First-principles data

Formula & Symmetry & Case & Method & Result \\
\hline
C$_{9}$H$_{11}$NO$_{3}$S & P2$_{1}$/m & - & r2SCAN+rVV10 & electron mass (at 3° from a) 5.6 m_e; electron mass (along b) 14 m_e; electron mass (at 3° from the normal to the ab plane) 14 m_e \\
NiLa$_{5}$Ge$_{3}$ & P6$_{3}$/mcm & - & r²SCAN & plasma frequency 1.89 eV; rms Fermi velocity 2.25 ×10⁵ m/s; resistivity times mean free path 33.9 ×10⁻¹⁶ Ω m²; lowest plasma frequency 1.55 eV; highest plasma frequency 2.42 eV; resistivity times mean free path along best axis 21.2 ×10⁻¹⁶ Ω m² \\
GaFe$_{2}$Si & Pm$\bar{3}$m & - & r²SCAN & volume 10.9 Å³/atom \\
HfCo4Sn & F-43m & 119Sn Mössbauer spectrum & r²SCAN & isomer shift against CaSnO3 or SnO2 (Sn) 1.24 mm/s; quadrupole splitting (Sn) 0.00 mm/s \\
W$_{4}$NbSc & F$\bar{4}$3m & - & r²SCAN & energy of formation 0.01 eV/atom \\
V$_{2}$O$_{3}$F & C2 & - & r2SCAN+U & electron mass (at 11° from [10−1]) 2.8 m_e; electron mass (along b) 4.5 m_e; electron mass (at 3° from [101]) 8.7 m_e \\
CsCaN$_{3}$O$_{6}$ & R3 & - & r²SCAN & mean Bader charge (Cs) 0.93 e; mean Bader charge (Ca) 1.64 e; mean Bader charge (N) 0.45 e; mean Bader charge (O) -0.65 e \\
Ta2Ru3Ge2 & R3m & - & r²SCAN & electron mass (in the ab plane) 0.38 m_e; electron mass (along c) 0.28 m_e \\